1T-HfS2 (P-3m1) by r²SCAN+rVV10 → volume 22.3 A^3/atom
BaAuIn2Ge (I4mm) by DFT (LDA) → volume 24.3 A^3/atom
ScSn2TaO6 (Amm2) by PET-MAD-S 1.6+D3(BJ) (machine-learned potential) → volume 13.7 A^3/atom
YPd7 (Fm-3m) by r²SCAN+D3(BJ)-ATM+SOC → volume 15.8 A^3/atom
Ta4TiCN4 (P3m1) by DFT (r2SCAN) → volume 10.7 A^3/atom
B12AsP (R3m) by DFT (PBEsol) → volume 8.9 A^3/atom
RbInSe (Cmcm), +2% [010] uniaxial strain by DFT (LDA) → volume 32.1 A^3/atom
K2ThCu2S4 (C2/m), under an applied pressure of 3 GPa by HISS → volume 21.9 A^3/atom